DFT results

compound & space group & case & functional & remark & result \\
\hline
AlB$_{2}$N$_{3}$ & R32 & at 2 GPa & rVV10 & doubtful & CBM effective mass 0.68 m₀ \\
GaAlNP & P3m1 & (0001) in-plane biaxial strain of -1% & LDA & - & perpendicular strain ε$_{⊥}$ along the (0001) normal 0.606 % \\